Computed values

formula & system & theory & remark & E$_{bind}$ (>0 if bound) with respect to 2 separate H_i at 6.9 Å inside a-InGaZn$_4$O$_7$, E$_F$ at the a-InGaZn$_4$O$_7$ valence-band maximum [eV] \\
\hline
complex of one oxygen vacancy and 2 hydrogen atoms near the a-Al$_2$O$_3$/a-InGaZn$_4$O$_7$ interface & 0.2 angstroms inside the Al$_2$O$_3$ (amorphous) from interface 1 & r²SCAN & one site in one model; a nearby site is lower; a lower state of another sort isn't counted; a lower structure may be missing; the passivant doesn't stay bonded at the defect; not checked against measurements & -2.25 \\